Relaxed structures from a DFT study of the aqueous cleavage of the Si-O bond of SiF3-OAl(OH)3⁻ (a cluster model of a silicate of Al) by water; 3 further explicit waters

They can include metastable forms and fragments. Learned potentials proposed many of the starting structures.

The reactants' complex (1 Al, 3 F, 11 H, 8 O and 1 Si atoms, charge -1, singlet), relaxed in B3LYP-D4 in a continuum of water:
24
pbc="F F F"
O 1.303 -1.884 1.171
Al 0.92 -0.198 0.832
O 2.161 0.95 1.317
O -0.707 0.258 1.375
O 0.837 -0.081 -0.922
Si 0.147 0.054 -2.309
F -0.221 -1.338 -2.994
F 1.07 0.798 -3.379
F -1.214 0.89 -2.303
O -1.436 2.626 0.267
O -0.409 -3.476 -0.2
O -2.358 -1.429 -0.127
O 1.3 3.377 0.252
H 1.425 -2.159 2.089
H 2.375 1.024 2.257
H -0.911 0.206 2.318
H -1.223 1.753 0.691
H -1.706 2.395 -0.635
H 0.262 -2.942 0.303
H -0.023 -3.596 -1.08
H -1.855 -0.793 0.431
H -1.738 -2.186 -0.216
H 1.668 2.553 0.647
H 0.335 3.2 0.214

The products' complex (1 Al, 3 F, 11 H, 8 O and 1 Si atoms, charge -1, singlet), relaxed in B3LYP-D4 in a continuum of water:
24
pbc="F F F"
O 1.908 -1.036 -0.757
Al 2.127 0.532 -0.007
O 3.694 0.669 0.743
O 0.824 0.459 1.299
O 1.677 1.854 -1.07
Si -1.559 -2.315 0.357
F -1.574 -3.796 1.071
F -2.845 -2.805 -0.645
F -0.3 -1.878 1.489
O -0.92 2.012 -1.755
O -0.586 -2.062 -0.947
O -1.473 1.503 0.866
O -2.494 -1.089 1.028
H 2.471 -1.293 -1.498
H 3.953 1.516 1.13
H 0.493 -0.461 1.481
H -1.114 2.905 -2.077
H 0.058 2.007 -1.563
H 2.111 2.711 -0.958
H 0.331 -1.713 -0.805
H -1.415 1.722 -0.098
H -0.045 0.988 1.142
H -1.934 0.632 0.911
H -3.391 -1.062 0.663

An intermediate (1 Al, 3 F, 11 H, 8 O and 1 Si atoms, charge -1, singlet), relaxed in B3LYP-D4 in a continuum of water:
24
pbc="F F F"
O 1.566 -0.695 -0.278
Al 0.672 -0.719 1.355
O 1.382 0.555 2.327
O 0.935 -2.293 2.056
O -0.968 -0.321 0.995
Si -1.986 0.229 -0.138
F -1.985 1.845 0.475
F -3.593 0.146 0.188
F -2.136 -1.35 -0.908
O 0.221 -2.33 -1.84
O 0.546 2.856 1.097
O -1.468 0.86 -1.612
O 1.204 1.676 -1.328
H 1.156 -1.348 -0.929
H 2.308 0.483 2.595
H 0.497 -3.051 1.647
H 0.34 -3.265 -1.611
H -0.679 -2.095 -1.52
H 0.905 2.094 1.619
H -0.386 2.604 0.94
H 0.271 1.492 -1.582
H -1.433 0.2 -2.319
H 1.099 2.211 -0.502
H 1.532 0.216 -0.728

An intermediate (1 Al, 3 F, 11 H, 8 O and 1 Si atoms, charge -1, singlet), relaxed in B3LYP-D4 in a continuum of water:
24
pbc="F F F"
O -1.125 1.033 0.682
Al -1.025 0.737 -1.111
O -1.997 -0.676 -1.428
O -1.527 2.091 -2.072
O 0.748 0.443 -1.231
Si 2.207 0.292 0.002
F 2.837 1.717 -0.711
F 3.572 0.18 1.01
F 2.954 -0.625 -1.224
O -2.003 -0.974 2.11
O 1.305 1.293 1.163
O -0.808 -2.524 0.223
O 1.469 -1.136 0.671
H -0.142 1.187 1.017
H -2.28 -0.857 -2.334
H -0.975 2.884 -2.082
H -2.965 -1.097 2.088
H -1.633 -1.667 1.499
H -1.531 0.306 1.258
H 1.564 2.225 1.118
H -1.272 -2.009 -0.479
H 0.057 -2.044 0.325
H 1.093 0.335 -2.131
H 1.475 -1.114 1.638

An intermediate (1 Al, 3 F, 11 H, 8 O and 1 Si atoms, charge -1, singlet), relaxed in B3LYP-D4 in a continuum of water:
24
pbc="F F F"
O 1.23 -0.988 -2.067
Al 0.611 -1.773 -0.625
O 0.308 -3.465 -0.906
O 1.664 -1.366 0.733
O -0.927 -0.891 -0.183
Si -1.518 0.185 1.201
F -1.996 1.193 2.468
F -3.099 -0.347 0.917
F -1.238 -1.106 2.255
O 0.252 1.619 -1.971
O 0.278 0.627 1.569
O 1.491 2.591 0.239
O -1.606 1.463 0.034
H 1.046 -1.4 -2.923
H -0.169 -3.963 -0.229
H 0.912 -0.145 1.395
H 0.597 0.698 -2.064
H 1.192 2.304 -0.664
H 1.911 -2.064 1.355
H 0.674 1.411 1.085
H 2.445 2.422 0.26
H -1.545 -0.815 -0.928
H -0.496 1.541 -1.328
H -2.018 2.268 0.376

An intermediate (1 Al, 3 F, 11 H, 8 O and 1 Si atoms, charge -1, singlet), relaxed in B3LYP-D4 in a continuum of water:
24
pbc="F F F"
O -0.04 -1.282 1.713
Al -0.994 0.131 1.283
O -0.206 1.547 1.966
O -2.688 0.155 1.703
O -0.754 0.244 -0.545
Si -1.213 -0.897 -1.732
F -2.086 -1.702 -0.507
F -0.372 -0.022 -2.895
F -2.617 -0.623 -2.529
O 2.323 1.608 0.921
O 2.361 -1.165 0.471
O 0.794 2.175 -1.227
O -0.303 -2.243 -2.063
H 0.061 -1.491 2.651
H -0.652 2.401 1.891
H -3.24 -0.512 1.274
H 2.454 0.648 0.746
H 1.459 1.634 1.408
H 2.187 -1.368 -0.461
H 1.48 -1.271 0.921
H 1.492 2.05 -0.528
H 1.228 1.985 -2.073
H -0.152 1.014 -0.868
H -0.522 -3.014 -1.52

An intermediate (1 Al, 3 F, 11 H, 8 O and 1 Si atoms, charge -1, singlet), relaxed in B3LYP-D4 in a continuum of water:
24
pbc="F F F"
O -1.022 1.454 1.368
Al -1.356 0.369 0.004
O -1.89 -1.181 0.671
O -2.459 1.091 -1.169
O 0.069 -0.004 -0.922
Si 1.626 -0.18 -1.198
F 2.71 0.947 -0.729
F 1.614 0.47 -2.764
F 2.19 -1.598 -1.773
O 1.365 0.819 2.377
O 0.18 -2.829 0.972
O -0.911 1.781 -3.369
O 1.955 -0.944 0.523
H -1.053 2.404 1.189
H -2.594 -1.187 1.332
H -3.205 1.62 -0.859
H 1.233 0.42 3.25
H 0.453 1.093 2.067
H 0.207 -3.177 1.876
H -0.647 -2.267 0.924
H -0.079 1.324 -3.15
H -1.502 1.577 -2.605
H 1.335 -1.717 0.716
H 1.784 -0.285 1.27
